| Formula | System | Functional | Remark | Result |
|---|---|---|---|---|
| amorphous InGaZnO4 | In atom (bonded to 5 O; to 6 O without the defect; 2.42 Å from the defect) at an O vacancy (charge 0; the missing O was bonded to 3 In and 1 Zn; nearest metals In at 1.5 Å, In at 2.0 Å, In at 2.4 Å, Zn at 2.5 Å and Zn at 3.1 Å) | LAK on r2SCAN geometries | such values missed their lab check, which had only other elements; a learned potential made the glass | quadrupole coupling constant C_Q of ¹¹⁵In -111 MHz |
| amorphous InGaO_x (In/Ga = 3/1) | In atom (neighbours O at 2.11, 2.13, 2.14, 2.18, 2.22 and 2.28 Å; nearest metal In at 3.16 Å; 2.71 Å from the defect) at interstitial H (charge +1; as a hydroxyl; nearest metals In at 2.4 Å, Ga at 2.7 Å, In at 2.7 Å, In at 2.8 Å and In at 2.9 Å) | LAK on r2SCAN geometries | such values missed their lab check, which had only other elements; a learned potential made the glass | quadrupole coupling constant C_Q of ¹¹⁵In 182 MHz; electric field gradient asymmetry parameter 0.70 |
| amorphous In2O3 | In atom (bonded to 5 O at 2.06 to 2.20 Å), defect-free, quenched sample 4 | LAK on r2SCAN geometries | such values missed their lab check, which had only other elements; a learned potential made the glass | quadrupole coupling constant C_Q of ¹¹⁵In -68 MHz |
| amorphous InZnO_x (In/Zn = 1/1) | In atom (bonded to 6 O; 3.83 Å from the defect) at an O vacancy holding one H (charge +1; as H on metal; the missing O was bonded to 2 In and 1 Zn; nearest metals Zn at 1.9 Å, In at 1.9 Å, In at 2.1 Å, Zn at 3.4 Å and Zn at 3.5 Å) | r2SCAN | such values missed their lab check, which had only other elements; a learned potential made the glass | quadrupole coupling constant C_Q of ¹¹⁵In -149 MHz; electric field gradient asymmetry parameter 0.89 |
| amorphous In-Ga-Zn oxide (In:Ga:Zn = 3:1:2) | In atom (with a share of the trapped electrons; neighbours O at 2.23, 2.34, 2.36 and 2.60 Å; nearest metal In at 3.09 Å; 1.5 Å from the defect) at an O vacancy holding one H (charge -1; as H on metal; the missing O was bonded to 3 In; nearest metals In at 1.5 Å, In at 2.2 Å, Ga at 2.5 Å, In at 2.7 Å and In at 3.5 Å) | HSE06 on r2SCAN geometries | such values missed their lab check, which had only other elements; a learned potential made the glass; it may ionize in a larger cell; metals trap two of the electrons, and in HSE06 such forms are almost never as stable as charge +1; includes a lasting rearrangement of the glass | quadrupole coupling constant C_Q of ¹¹⁵In -313 MHz; electric field gradient asymmetry parameter 0.59 |
| amorphous In-Ga-Zn-O (In:Ga:Zn = 3:2:1) | In atom (bonded to 6 O; 3.85 Å from the defect) at interstitial H (charge -1; as a hydroxyl; nearest metals Ga at 2.4 Å, In at 2.8 Å, In at 2.9 Å, In at 3.1 Å and Ga at 3.1 Å) | LAK on r2SCAN geometries | such values missed their lab check, which had only other elements; a learned potential made the glass; metals trap two of the electrons, and in HSE06 such forms are almost never as stable as charge +1; includes a lasting rearrangement of the glass | quadrupole coupling constant C_Q of ¹¹⁵In 187 MHz |
| amorphous In-Ga-Zn-O (In:Ga:Zn = 2:1:3) | In atom (bonded to 6 O; 3.00 Å from the defect) at an O vacancy holding two H (charge +2; as one H on metal and a hydroxyl; the missing O was bonded to 1 In and 2 Zn; nearest metals Zn at 1.9 Å, In at 2.2 Å, Zn at 2.4 Å, In at 3.1 Å and Zn at 3.6 Å) | LAK on r2SCAN geometries | such values missed their lab check, which had only other elements; a learned potential made the glass | quadrupole coupling constant C_Q of ¹¹⁵In -99 MHz |
| amorphous In-Ga oxide (In:Ga = 1:1) | In atom (bonded to 5 O; to 6 O without the defect; 2.20 Å from the defect) at an O vacancy (charge +2; the missing O was bonded to 2 In and 1 Ga; nearest metals In at 2.2 Å, In at 2.2 Å, Ga at 2.3 Å, Ga at 3.5 Å and Ga at 3.5 Å) | LAK on r2SCAN geometries | such values missed their lab check, which had only other elements; a learned potential made the glass | quadrupole coupling constant C_Q of ¹¹⁵In 350 MHz |
| amorphous In-Ga-Zn-O (In:Ga:Zn = 2:2:1) | In atom (bonded to 5 O; 3.89 Å from the defect) at interstitial H (charge -1; as H on metal; nearest metals In at 1.8 Å, Ga at 1.9 Å, Zn at 3.3 Å, In at 3.4 Å and In at 3.4 Å) | HSE06 on r2SCAN geometries | such values missed their lab check, which had only other elements; a learned potential made the glass; usually not the lowest form at this charge; includes a lasting rearrangement of the glass | quadrupole coupling constant C_Q of ¹¹⁵In 161 MHz |
| amorphous InZnO_x (In/Zn = 2/1) | In atom (bonded to 6 O; 2.81 Å from the defect) at an O vacancy holding one H (charge -1; as H on metal; the missing O was bonded to 3 In and 1 Zn; nearest metals Zn at 1.8 Å, In at 1.8 Å, In at 2.2 Å, Zn at 2.9 Å and In at 3.2 Å) | r2SCAN | such values missed their lab check, which had only other elements; a learned potential made the glass; it may ionize in a larger cell; metals trap two of the electrons, and in HSE06 such forms are almost never as stable as charge +1; the sign means little, as η is near 1 | quadrupole coupling constant C_Q of ¹¹⁵In 255 MHz; electric field gradient asymmetry parameter 0.95 |
| amorphous In-Ga-Zn-O (In:Ga:Zn = 1:2:1) | In atom (bonded to 5 O; 3.78 Å from the defect) at an O vacancy holding one H (charge +1; as H on metal; the missing O was bonded to 1 In and 2 Ga; nearest metals Ga at 1.8 Å, In at 1.9 Å, Ga at 2.2 Å, Ga at 3.6 Å and Ga at 3.7 Å) | r2SCAN | such values missed their lab check, which had only other elements; a learned potential made the glass; includes a lasting rearrangement of the glass | quadrupole coupling constant C_Q of ¹¹⁵In 203 MHz; electric field gradient asymmetry parameter 0.39 |
| amorphous In-Ga-Zn-O (In:Ga:Zn = 3:1:1) | In atom (neighbours O at 2.09, 2.14, 2.20 and 2.24 Å; H at 1.82 Å; nearest metal Ga at 3.17 Å; 1.82 Å from the defect) at an O vacancy holding two H (charge +2; as one H on metal and a hydroxyl; the missing O was bonded to 3 In; nearest metals In at 1.8 Å, In at 2.5 Å, In at 2.7 Å, Zn at 3.3 Å and In at 3.5 Å) | r2SCAN | such values missed their lab check, which had only other elements; a learned potential made the glass; the sign means little, as η is near 1 | quadrupole coupling constant C_Q of ¹¹⁵In -136 MHz; electric field gradient asymmetry parameter 0.96 |
| amorphous In-Ga-Zn-O (In:Ga:Zn = 5:1:6) | In atom (with a share of the trapped electrons; neighbours O at 2.03, 2.04, 2.21 and 2.26 Å; nearest metal Zn at 3.10 Å; 2.18 Å from the defect) at an O vacancy (charge 0; the missing O was bonded to 4 In; nearest metals In at 1.5 Å, In at 2.1 Å, In at 2.2 Å, In at 2.6 Å and Zn at 3.7 Å) | HSE06 on r2SCAN geometries | such values missed their lab check, which had only other elements; a learned potential made the glass; the sign means little, as η is near 1 | quadrupole coupling constant C_Q of ¹¹⁵In 337 MHz; electric field gradient asymmetry parameter 1 |
| amorphous In-Ga-Zn-O (In:Ga:Zn = 10:1:1) | In atom (bonded to 4 O; 3.08 Å from the defect) at an O vacancy holding one H (charge +1; as H on metal; the missing O was bonded to 3 In; nearest metals In at 2.0 Å, In at 2.3 Å, In at 2.4 Å, In at 3.1 Å and In at 3.6 Å) | r2SCAN | such values missed their lab check, which had only other elements; a learned potential made the glass | quadrupole coupling constant C_Q of ¹¹⁵In 166 MHz; electric field gradient asymmetry parameter 0.53 |
| amorphous In-Ga oxide (In:Ga = 2:1) | In atom (bonded to 5 O; 2.11 Å from the defect) at an O vacancy (charge +2; the missing O was bonded to 3 In and 1 Ga; nearest metals In at 2.1 Å, Ga at 2.1 Å, In at 2.4 Å, In at 2.7 Å and Ga at 3.1 Å) | LAK on r2SCAN geometries | such values missed their lab check, which had only other elements; a learned potential made the glass | quadrupole coupling constant C_Q of ¹¹⁵In 340 MHz |
| amorphous InZnO_x (In/Zn = 5/1) | In atom (bonded to 5 O at 2.07 to 2.24 Å), quenched structure 2, no defects | r2SCAN | such values missed their lab check, which had only other elements; a learned potential made the glass | quadrupole coupling constant C_Q of ¹¹⁵In 380 MHz; electric field gradient asymmetry parameter 0.23 |